At the HSE06 hybrid DFT level, Mg₅VO₆ (space group R3̄m, No. 166) shows a calculated band gap of 3.25 eV. According to r2SCAN meta-GGA, ZnMo₂O₇ (space group P1̄, No. 2) has a calculated band gap of 2.37 eV. According to r2SCAN meta-GGA, GeSi3 (space group C2/m) has a calculated band gap of 0.73 eV. At the HSE06 hybrid DFT level, BaCaRe₂O₆ (space group Pmc2₁, No. 26) shows a calculated band gap of 2.51 eV. At the r2SCAN meta-GGA level, CaSc₅V₃ (space group P6₃/mcm, No. 193) shows a calculated band gap of 0.00 eV. At the r2SCAN+rVV10 level, Zn₂AuSbO₆ (space group P2₁/c, No. 14) shows a calculated band gap of 2.15 eV. At the r2SCAN+rVV10 level, ZrNO₄ (space group P1̄, No. 2) shows a calculated band gap of 2.76 eV. At the HSE06 hybrid DFT level, CoTi₂WN₅ (space group Cm, No. 8) shows a calculated band gap of 0.00 eV.